DFT results

[DFT-LDA] Sn6Te3Se2 [C2/m, #12]: density of electronic states g(E) within roughly 0.4 eV on either side of the Fermi level = 0.370 states/eV per atom
[BEEF-vdW] Sc6In2N [Fm-3m, #225], neutral In vacancy defect (v_In), periodic cell with 36 atoms: density of electronic states g(E) within roughly 0.4 eV on either side of the Fermi level = 0.986 states/eV per atom
[r²SCAN+SOC] MoP2 [Cmc21]: density of electronic states g(E) within roughly 0.4 eV on either side of the Fermi level = 0.161 states/eV per atom
[optPBE-vdW] HfW3N2 [P4mm, #99], neutral W vacancy defect (v_W) (site 3 of 3), periodic cell with 24 atoms: density of electronic states g(E) within roughly 0.4 eV on either side of the Fermi level = 0.474 states/eV per atom
[GGA-PBEsol] Hf3Pd12Ag [P4/mmm, #123]: density of electronic states g(E) within roughly 0.4 eV on either side of the Fermi level = 0.491 states/eV per atom
[GGA-PBEsol] HfZr6C2N5 [Imm2, #44], B dopant on a C site (B_C) (next to 2 Hf and 4 Zr), 1 out of 4: density of electronic states g(E) within roughly 0.4 eV on either side of the Fermi level = 0.270 states/eV per atom
[r²SCAN+D3(BJ)] Nb2Mo8CuPtAl4 [Cm, #8]: density of electronic states g(E) within roughly 0.4 eV on either side of the Fermi level = 0.543 states/eV per atom, energy of mixing ΔE_mix (reference states: NbMo4CuAl2 and NbMo4PtAl2, both in space group Pm) = -10.01 meV per atom
[GGA-PBEsol] GaAl5N3As3 [P1, #1], neutral N vacancy defect (v_N) (site 1 of 3), periodic cell with 24 atoms: density of electronic states g(E) within roughly 0.4 eV on either side of the Fermi level = 0.224 states/eV per atom
[HSE06 hybrid DFT] Hf6N5 [C2/m, #12], neutral Hf self-interstitial (Hf_i), periodic cell with 33 atoms: density of electronic states g(E) within roughly 0.4 eV on either side of the Fermi level = 0.297 states/eV per atom
[HSE03] Rh4Cu5 [I4/mmm], neutral Cu vacancy (next to 4 Cu and 8 Rh), 27-atom cell: density of electronic states g(E) within roughly 0.4 eV on either side of the Fermi level = 0.789 states/eV per atom
[r2SCAN meta-GGA] Sc4PdZnAl2 [R-3m]: density of electronic states g(E) within roughly 0.4 eV on either side of the Fermi level = 0.591 states/eV per atom
[r²SCAN+SOC] TaIrSi [Pnma, #62], Ti dopant on a Ta site (Ti_Ta), 1 out of 8: density of electronic states g(E) within roughly 0.4 eV on either side of the Fermi level = 0.333 states/eV per atom
[DFT-LDA] Mg2Sc6C [Fm-3m, #225], neutral Sc vacancy defect (v_Sc), periodic cell with 36 atoms: density of electronic states g(E) within roughly 0.4 eV on either side of the Fermi level = 1.261 states/eV per atom
[rSCAN] Hf3Si [Pm-3n, #223], Ge dopant on a Si site (Ge_Si), dopant: Ge, 25%: density of electronic states g(E) within roughly 0.4 eV on either side of the Fermi level = 0.992 states/eV per atom
[r²SCAN+D3(BJ)] Ta2PdS6 [C2/m, #12], N dopant on a S site (N_S) (site 2 of 3), 1 out of 18: density of electronic states g(E) within roughly 0.4 eV on either side of the Fermi level = 0.172 states/eV per atom
[r2SCAN meta-GGA] VCr2AlB4 [Pmmm, #47]: density of electronic states g(E) within roughly 0.4 eV on either side of the Fermi level = 0.362 states/eV per atom
[r2SCAN meta-GGA] La2Au4GaSi3 [P-4m2], Ge substituting for Si (4-fold site), 1 in 12: density of electronic states g(E) within roughly 0.4 eV on either side of the Fermi level = 0.341 states/eV per atom
[r2SCAN meta-GGA] MgCo6P4 [P-6m2, #187], As dopant on a P site (As_P) (9-fold site), 1 out of 12: density of electronic states g(E) within roughly 0.4 eV on either side of the Fermi level = 0.558 states/eV per atom
[GGA-PBEsol] TaNb5C3 [R3, #146], neutral Ta self-interstitial (Ta_i), periodic cell with 36 atoms (remark: doubtful: the average over energy may be far from the value at the Fermi level itself, and can even change the other way): density of electronic states g(E) within roughly 0.4 eV on either side of the Fermi level = 0.467 states/eV per atom
[r2SCAN meta-GGA] Sc3SiC [Pm-3m, #221], neutral C antisite on the Si site (C_Si), periodic cell with 35 atoms: density of electronic states g(E) within roughly 0.4 eV on either side of the Fermi level = 0.497 states/eV per atom
[GGA-PBEsol] ScNbPd6 [P4/mmm, #123], Ni dopant on a Pd site (Ni_Pd) (next to 4 Nb and 8 Pd), 1 out of 24: density of electronic states g(E) within roughly 0.4 eV on either side of the Fermi level = 0.471 states/eV per atom
[r2SCAN meta-GGA] Ti6Ir7Al16 [Fm-3m, #225], neutral Al antisite on the Ti site (Al_Ti), periodic cell with 29 atoms: density of electronic states g(E) within roughly 0.4 eV on either side of the Fermi level = 0.457 states/eV per atom
[optB86b-vdW] Ni5Sb2 [P-1, #2]: density of electronic states g(E) within roughly 0.4 eV on either side of the Fermi level = 0.748 states/eV per atom
[r2SCAN meta-GGA] Mg2Rh5ZnB2 [P4/mbm, #127], Ag dopant on a Mg site (Ag_Mg), 1 out of 8: density of electronic states g(E) within roughly 0.4 eV on either side of the Fermi level = 0.333 states/eV per atom
[r2SCAN meta-GGA] CaNi3Al2 [P6/mmm, #191]: density of electronic states g(E) within roughly 0.4 eV on either side of the Fermi level = 0.420 states/eV per atom
[HSEsol] CaIrSn3 [I4mm, #107], neutral Ir antisite on the Ca site (Ir_Ca), periodic cell with 25 atoms: density of electronic states g(E) within roughly 0.4 eV on either side of the Fermi level = 0.347 states/eV per atom
[GGA-PBEsol] Ta2NbFe9 [R-3m], neutral Nb-on-Fe antisite (site 2 of 3), 36-atom cell: density of electronic states g(E) within roughly 0.4 eV on either side of the Fermi level = 1.217 states/eV per atom, spin polarisation near the Fermi level = -6.54 %, cell spin magnetic moment = 21.33 Bohr magnetons, maximum atom-resolved spin moment = 1.520 Bohr magnetons
[SG4] Mg5Zr3Ta [Imm2, #44]: density of electronic states g(E) within roughly 0.4 eV on either side of the Fermi level = 0.710 states/eV per atom, energy of mixing ΔE_mix (reference states: Mg5Zr4 and Mg5Ta4, both in space group I4/mmm) = 11.53 meV per atom
[HISS] GeSiC [P1, #1], As dopant on a Ge site (As_Ge) (site 3 of 4), 1 out of 8: density of electronic states g(E) within roughly 0.4 eV on either side of the Fermi level = 0.049 states/eV per atom
[GGA-PBEsol] V6AlSn [Pm-3, #200] (remark: doubtful: the average over energy may be far from the value at the Fermi level itself, and can even change the other way): density of electronic states g(E) within roughly 0.4 eV on either side of the Fermi level = 1.402 states/eV per atom
[r2SCAN meta-GGA] Nb8Cu3NiAl12 [R-3m]: density of electronic states g(E) within roughly 0.4 eV on either side of the Fermi level = 0.387 states/eV per atom, energy of mixing ΔE_mix (reference states: Nb2CuAl3 and Nb2NiAl3, both in space group R-3m) = 0.332 meV per atom
[DFT-LDA] Ba3HfZr2P6 [C2/m, #12]: density of electronic states g(E) within roughly 0.4 eV on either side of the Fermi level = 0.236 states/eV per atom